DFT results

crystal  space group  functional  states at the Fermi level [per eV per atom]
intermetallic Y12Co6Zn  #204  r²SCAN  0.99
yttrium ruthenium aluminum silicide (Y3RuAl3Si2)  #189  r²SCAN  0.31